DFT results

Calculations on H2* → 2 H* on PF3-precovered Mo(110) (3.6 PF3/nm²) (surface cell area 1.12 nm²) with r²SCAN+rVV10//rev-vdW-DF2 (remark: the same calculation in rev-vdW-DF2 missed its lab check on clean surfaces' barriers; any barrier to entering the layer is left out; the top lies below the separated reactants or products) yield a transition-state energy relative to the gas-phase reactant of -0.51 eV. With optB88-vdW//rev-vdW-DF2, we obtain for the reaction Ru(EtCp)(dmpd)* → Ru(CH3C(CH2)CHC(CH2)CH2)(EtCp)* + H* on Ru(10-15) precovered with 5.9 CO per nm² (1.69 nm² cell, dmpd: 2,4-dimethylpentadienyl) (remark: the same calculation in rev-vdW-DF2 missed its lab check on clean surfaces' barriers; any barrier to entering the layer is left out) a transition-state energy relative to the gas-phase reactant of -2.94 eV. With rev-vdW-DF2, we obtain for the reaction HCOOH* → COOH* + H* on Rh(111) precovered with 2.5 Me-amd per nm² (1.57 nm² cell, Me-amd: N,N'-dimethylacetamidinate) (remark: this method missed its lab check on clean surfaces' barriers; the barrier may be too high, as the path starts above the reactants' lowest state; any barrier to entering the layer is left out) a transition-state energy relative to the gas-phase reactant of -0.48 eV. Calculations on N2H4* dissociation to 2 NH2* on Ir(111) pre-covered with 7.8 Cl atoms/nm² (surface cell area 1.03 nm²) with RPBE//rev-vdW-DF2 (remark: the search may have missed a lower arrangement of the layer; any barrier to entering the layer is left out; the saddle is mainly another motion than the bond's breaking) yield a transition-state energy relative to the gas-phase reactant of 0.19 eV.